Computed values

formula, functional, remark, result
amorphous Si0.1As0.15Te0.75, r2SCAN+rVV10, a learned potential made the glass, density 5.20 g/cm³
"amorphous hafnium silicon oxynitride (Si/(Hf+Si) = 0.48, N/(N+O) = 0.5)", r2SCAN+rVV10, a learned potential made the glass, density 6.89 g/cm³
amorphous La0.57Zr0.43O1.71, r2SCAN+rVV10, a learned potential made the glass, density 5.86 g/cm³
amorphous Bi0.61Zr0.31Ba0.08O1.61, r2SCAN+rVV10, a learned potential made the glass; the cells have voids, density 7.13 g/cm³
amorphous Ga0.3Ge0.39Se0.31, r2SCAN+rVV10, a learned potential made the glass, density 5.06 g/cm³
amorphous Ge18Ga14Se68, r2SCAN+rVV10, a learned potential made the glass, density 4.28 g/cm³
amorphous Hf0.6La0.4O1.8, r2SCAN+rVV10, a learned potential made the glass, density 7.99 g/cm³
amorphous In0.92Zn0.08Ox, r2SCAN+rVV10, a learned potential made the glass, density 6.78 g/cm³
amorphous Ge0.23Sb0.23Te0.54, r2SCAN+rVV10, a learned potential made the glass, density 5.72 g/cm³
amorphous Zn0.63Al0.22W0.1Mg0.05O1.31, r2SCAN+rVV10, a learned potential made the glass, density 5.237 g/cm³; Young's modulus 93.301 GPa; mean coordination of the cations 4.420; mean bond length 1.932 Å; formation energy -2.132 eV/atom
amorphous As24Se68Te8, r2SCAN+rVV10, a learned potential made the glass, density 4.485 g/cm³; Young's modulus 15.088 GPa; mean coordination 2.257; mean bond length 2.441 Å; formation energy 0.023 eV/atom
amorphous Si71B29 oxide, r2SCAN+rVV10, a learned potential made the glass, density 2.101 g/cm³; Young's modulus 53.466 GPa; mean coordination of the cations 3.702; mean bond length 1.561 Å; formation energy -2.856 eV/atom
amorphous Co0.55Fe0.21Zr0.14B0.1, r²SCAN, a learned potential made the glass, density 7.94 g/cm³
amorphous Ge14P9Te50S27, r2SCAN+rVV10, a learned potential made the glass, density 4.459 g/cm³; Young's modulus 17.721 GPa; mean coordination 2.423; mean bond length 2.488 Å; formation energy -0.023 eV/atom
"amorphous hafnium aluminum silicon lanthanum oxynitride (Al/(Hf+Al+Si+La) = 0.31, Si/(Hf+Al+Si+La) = 0.29, La/(Hf+Al+Si+La) = 0.06, N/(N+O) = 0.13)", r2SCAN+rVV10, a learned potential made the glass, density 5.52 g/cm³
amorphous Hf80Y20 oxynitride with 47% N, r2SCAN+rVV10, a learned potential made the glass, density 8.970 g/cm³; Young's modulus 149.770 GPa; mean coordination of the cations 5.857; mean bond length 2.177 Å; formation energy -2.771 eV/atom